First-principles data

Task: estimate the MACE-MPA-0 (machine-learned potential) result for MgZn2Se3 (P3m1).
Answer: wavenumber of the lowest-lying optical phonon at the Brillouin zone centre (negative if imaginary) 45.84 cm⁻¹

Q: What does CHGNet 0.3.0 (machine-learned potential) give for CaSnO<sub>2</sub>Se (Amm2, No. 38)?
A: The mean atomic volume is 17.9 A^3/atom.

Task: estimate the PET-MAD-S 1.6 (machine-learned potential) result for Ba2CaCl6 (I4/mmm).
Answer: wavenumber of the lowest-lying optical phonon at the Brillouin zone centre (negative if imaginary) -43.96 cm⁻¹

Task: estimate the WC result for Li<sub>2</sub>AuCl<sub>3</sub> (P-3m1, No. 164).
Answer: theoretical lowest direct bandgap 1.841 eV